Simulation summary

crystal & space group & method & enthalpy of formation [eV atom⁻¹] \\
\hline
GeBi2SeTe3 & Imm2 & DFT-PBE & -0.12 \\
Cs2CdHgH6 & Fm-3m & PBE+SOC & -0.10 \\